reaction MoH2Cp2* → MoHCp2* + H* on Mo(321) by rev-vdW-DF2 (remark: the barrier may be too low, as DFT didn't follow the whole path; it probably has a faster way to split) → Mo-H distance in the transition state (breaking bond) 2.17 Å, magnitude of the transition state's imaginary frequency (rigid slab) 456 cm-1, net Bader charge on the adsorbate in the transition state -1.66 e, zero-point correction to the forward barrier -0.11 eV